Computed values

| crystal | space group | method | calculated bandgap [eV] |
|---|---|---|---|
| Cs1 Cu1 O1 | Cmcm | HSE06 | 2.20 |